Formula; Symmetry; Method; Remark; Result
Cd5MgS5Se; P3m1, No. 156; PET-MAD-S 1.6 (machine-learned potential); -; ΔH_f -0.95 eV/atom
ordered Sc0.4Ga0.2Al0.4N; R3m, No. 160; hybrid DFT (HSE06); -; computed energy band gap 1.77 eV
Ti3C; Immm, No. 71; SCAN+rVV10; doubtful: it includes the strain energy of another functional's geometry; ΔH_f -0.52 eV/atom
NbV2; Fd-3m, No. 227; HISS; -; N(E) within ~0.4 eV of E_F 1.001 states/eV per atom